First-principles data

We ran r2SCAN+rVV10 on the etch step (*O)3GeF + HF(g) + H2O(g) → (*O)2GeF2 + *OH + H2O(g) (HF breaking the Ge-O back bond, with H2O as the proton's relay; Ge in place of the reacting Si atom) on OH-terminated SiO2(101) (α-cristobalite, single silanols, 4.9 OH nm⁻²) (1.63 nm² cell) (remark: the saddle covers only a later part of the step) and found that its change in the cell's outward dipole (at the transition state, from the surface before the step) is 0.09 e Å.
When the reaction AsH2* + H* → AsH* + H2(g) (elimination from an adsorbed fragment; the group's H leaves with the other site's H) at two bonded surface atoms (Si-AsH2 and Si-H) on Si(110) slab with the remaining surface sites capped by H atoms (1.25 nm² cell) is calculated with r2SCAN+rVV10, the change in the cell's outward dipole (at the transition state, from the surface before the step) is -0.07 e Å, the Hirshfeld charge of the reacting Si atom (at the transition state) is 0.05 e and the Hirshfeld charge of the reacting As atom (at the transition state) is 0.06 e.
When the etch step (*N)2(*NH)SiF + H2O(g) → (*N)2SiF(OH)···*NH2 (H2O adding across the Si-N back bond (to *NH); biaxially strained by -2%) on (0001)-oriented β-Si3N4 covered by NH2 and NH species at respective areal densities of 6.0 and 6.0 per nm² (1.44 nm² cell) is calculated with r2SCAN+rVV10, the change in the cell's outward dipole (with the products adsorbed, from the surface before the step) is 0.05 e Å.